First-principles data

Q: What does transition-state theory on r2SCAN+rVV10 give for one He atom in amorphous WO3 (at one cell's bottleneck, centred 3.65 Å from the nearest atom of the undisturbed glass, closest contact He to O 3.64 Å) (remark: not checked against measurements; a learned potential made the glass; its cells are open ones, with large voids; may be far too high, as there is hardly a barrier; the top is approximate, as no saddle converged; uncertain by an order of magnitude or more; a real film may be far more permeable)?
A: The decimal logarithm of the permeability P (mol m⁻¹ s⁻¹ Pa⁻¹) of that simulation cell in the dilute-gas limit at 25 °C is -11.9, the decimal logarithm of the permeability P (mol m⁻¹ s⁻¹ Pa⁻¹) of that simulation cell in the dilute-gas limit at 200 °C is -11.8 and the decimal logarithm of the permeability P (mol m⁻¹ s⁻¹ Pa⁻¹) of that simulation cell in the dilute-gas limit at 400 °C is -11.8.